DFT results

inward diffusion of O at the Al-terminated θ-CuAl2(001) surface, 1.4 O atoms/nm², from its most stable site on the surface to that up to 2.15 Å deep / RPBE on rescaled rev-vdW-DF2 geometries (remark: not checked against measurements) / overall ΔE‡ (no ZPE correction): 1.85 eV